{"formula": "monoclinic W₂MoSi₄Ge₂", "sg": "C2", "case": "(0 0 1)-oriented surface, 6.7 Å thick film", "xc": "DFT-PBEsol", "WF [eV]": 4.48}
{"formula": "orthorhombic Au₂O₃ (gold oxide)", "sg": "Fdd2", "case": "(0 1 0)-oriented surface, 6.4 Å thick film", "xc": "DFT-PBE", "remark": "doubtful: it includes the strain energy of another functional's geometry", "surface energy σ [J/m^2]": 1.08}
{"formula": "tetragonal WSi₂", "xc": "DFT-PBEsol", "density of states within about 0.4 eV of the Fermi energy [states/eV per atom]": 0.129}
{"formula": "trigonal Ga₂AlSb₃ (gallium aluminum antimonide)", "sg": "P3m1", "case": "(112̄0)-oriented surface, 8.8 Å thick film", "xc": "PET-MAD-S 1.6 (machine-learned potential)", "surface energy σ [J/m^2]": 0.60}
{"formula": "orthorhombic Ti₂NbTaSi₄ (titanium niobium tantalum silicide)", "sg": "Pmmm", "case": "neutral missing Ta atom (v_Ta), periodic cell with 32 atoms", "xc": "DFT-PBE", "density of states within about 0.4 eV of the Fermi energy [states/eV per atom]": 0.600}
{"formula": "cubic Fe", "sg": "Fm3̄m", "case": "(1 1 1)-oriented surface, 11.8 Å thick film", "measured": "Fe (bcc, Im-3m): work function = 4.81 eV (single crystal, (111) face, photoemission)", "xc": "DFT-r2SCAN", "remark": "doubtful", "WF [eV]": 5.23}
{"formula": "Cu6Zn", "sg": "C2/m", "case": "(100) surface, 15.4 Å film", "xc": "DFT-PBEsol", "calculated band gap [eV]": 0.00}
{"formula": "α-quartz SiO₂", "case": "(0001)-oriented surface, 7.3 Å thick film", "measured": "SiO2 (amorphous): electron affinity = 0.9 eV (300 K, approximate)", "xc": "DFT-r2SCAN", "conduction band minimum below the vacuum level [eV]": 4.41}
{"formula": "orthorhombic Sn₃GeO₈", "sg": "Cmmm", "case": "neutral missing O atom (v_O) (site 3 of 3), supercell size: 24 atoms, reference: pure elements", "xc": "MACE-MPA-0 (machine-learned potential)", "formation enthalpy [eV]": 4.42}
{"formula": "trigonal NiGa₂S₄ (nickel gallium sulfide)", "sg": "P3̄m1", "case": "atomically thin sheet, 1 layer thick", "xc": "PBE+D2", "remark": "not the ground state", "largest local spin magnetic moment μ_spin [Bohr magnetons]": 0.243}
{"formula": "monoclinic WMo₃Te₅Se₃", "sg": "Pm", "xc": "r²SCAN+rVV10", "formation energy [eV/atom]": -0.41}
{"formula": "orthorhombic TiTaSiGe", "sg": "Pmm2", "case": "neutral missing Si atom (v_Si) (8-fold site), supercell size: 32 atoms, reference: pure elements", "xc": "DFT-PBE", "remark": "doubtful: it includes the strain energy of another functional's geometry", "formation enthalpy [eV]": 1.85}
{"formula": "rhombohedral CoMnN₂ (cobalt manganese nitride)", "sg": "R3m", "case": "(112̄0)-oriented surface, 6.0 Å thick film", "xc": "DFT-PBEsol", "remark": "doubtful", "WF [eV]": 5.24}
{"formula": "α-quartz GeO₂", "case": "(0001)-oriented surface, 5.7 Å thick film", "xc": "rigid-ion Morse (force field)", "surface energy σ [J/m^2]": 2.29}
{"formula": "orthorhombic ZnCl₂ (zinc chloride)", "sg": "Pna2₁", "case": "(0 1 0)-oriented surface, 7.8 Å thick film", "xc": "DFT-PBEsol", "calculated band gap [eV]": 3.72}
{"formula": "monoclinic Ti₅C₂N₃", "sg": "C2/m", "xc": "PET-MAD-S 1.6 (machine-learned potential)", "mean atomic volume [A^3/atom]": 9.8}